Crystal & Symmetry & Case & Method & Result \\
\hline
AgBC$_4$N$_4$ & P-43m & +1.5% axial strain in the [111] direction & hybrid DFT (HSE06) & calculated lowest direct bandgap 6.084 eV \\
SrPtAs & P-6m2 & - & DFT (PBEsol) & ρλ figure of merit for basal-plane transport 11.50 10⁻¹⁶ Ω m²; ρλ figure of merit for c-axis transport 36.38 10⁻¹⁶ Ω m²; energy per atom referenced to the P63/mmc structure -4.32 meV per atom \\
Na$_2$PbGeSe$_4$ & Cm & - & DFT (LDA) & E$_f$ -0.7 eV per atom \\
FeCo$_4$Ga$_3$ & P4/mmm & - & MACE-MPA-0 (machine-learned potential) & E$_f$ -0.2 eV per atom \\